Simulation summary

Calculations on Pt8Ag intermetallic (space group P-31m) with EAM (force field) yield a bulk modulus of 273 GPa.
With Stillinger-Weber (force field), we obtain for the cadmium mercury telluride Cd5Hg3Te8 (space group P-4) a bulk modulus of 42 GPa.
With PET-OMAD-S (machine-learned potential), we obtain for the scandium hafnium bismuth arsenide Sc2Hf2BiAs (space group Imma) a bulk modulus of 91 GPa.
With PET-MAD-S 1.6 (machine-learned potential), we obtain for the indium selenide In2Se (space group P21/m) a bulk modulus of 36 GPa.
Calculations on Pt4Cu2InGa intermetallic (space group I4/mmm) with PBEsol yield a bulk modulus of 207 GPa.
Calculations on the yttrium hafnium nitride Y4HfN5 (space group I4/m) with PET-OMAD-S (machine-learned potential) yield a bulk modulus of 200 GPa.
With PET-MAD-S 1.6 (machine-learned potential), we obtain for the lead cadmium sulfide Pb2CdS3 (space group Imm2) a bulk modulus of 30 GPa.
With PET-OMat-S (machine-learned potential), we obtain for Cu2NiAu3Ag3In6 (space group R3) a bulk modulus of 77 GPa.
Calculations on SrCaB4C4 (space group I422) with r2SCAN yield a bulk modulus of 138 GPa.
With MEAM (force field), we obtain for Mn5Fe intermetallic (space group P-6m2) a bulk modulus of 135 GPa.
With PET-OMAD-S (machine-learned potential), we obtain for In4SeS (space group C2/m) a bulk modulus of 39 GPa.
With PBEsol, we obtain for the cobalt aluminum silicide Co4Al5Si (space group C2/m) a bulk modulus of 159 GPa.
With MACE-MPA-0+D3(BJ) (machine-learned potential), we obtain for the scandium indium aluminum nitride Sc2InAlN4 (space group P4/mmm) a bulk modulus of 211 GPa.
With PET-MAD-S 1.6 (machine-learned potential), we obtain for the sodium lead chloride Na3Pb2Cl8 (space group P-1) a bulk modulus of 11 GPa.
Calculations on VFe2Pd6 intermetallic (space group Fmmm) with MACE-MPA-0 (machine-learned potential) yield a bulk modulus of 162 GPa.
With PET-OMat-S (machine-learned potential), we obtain for Rh3Ni intermetallic (space group I4/mmm) a bulk modulus of 235 GPa.
Calculations on Ca2Zn3Al intermetallic (space group P63/mmc) with PBEsol yield a bulk modulus of 57 GPa.
Calculations on wolframite-type GaNbO4 with SevenNet-l3i5 (machine-learned potential) yield a bulk modulus of 185 GPa.
With PET-MAD-S 1.6 (machine-learned potential), we obtain for the barium copper tin antimonide BaCuSnSb (space group Cmcm) a bulk modulus of 51 GPa.
Calculations on Ba2Sr2Ca3 intermetallic (space group P-1) with PBEsol yield a bulk modulus of 13 GPa.
With PBEsol, we obtain for HfCuZn intermetallic (space group P-62m) a bulk modulus of 142 GPa.
Calculations on Zr2Nb2C3 (space group C2/m) with r2SCAN yield a bulk modulus of 206 GPa.
Calculations on AcLaTl2Te2Se2 (space group P2/m) with SevenNet-l3i5 (machine-learned potential) yield a bulk modulus of 26 GPa.
Calculations on the hafnium zirconium iron arsenide Hf4Zr2FeAs2 (space group Amm2) with r2SCAN yield a bulk modulus of 139 GPa.